Calculated properties

According to PBE, CuAlTe2 in P3m1 has a minimum optical phonon frequency ω_min at the Γ point (imaginary modes negative) of 31.23 1/cm. According to MACE-MPA-0+D3(BJ) (machine-learned potential), AlIn2As3 in P3m1, trigonal (with the lattice vectors of In2AlSb3) has a minimum optical phonon frequency ω_min at the Γ point (imaginary modes negative) of 28.40 1/cm. At the BLYP level, PZT 50/50 in Pmm2, orthorhombic (remark: doubtful: it relaxed to a cell whose proportions differ from the given one's by over 8%) shows a minimum optical phonon frequency ω_min at the Γ point (imaginary modes negative) of 49.93 1/cm. According to PET-OMAD-S (machine-learned potential), Cd3Pd3P2 in Pm, monoclinic has a minimum optical phonon frequency ω_min at the Γ point (imaginary modes negative) of 57.63 1/cm.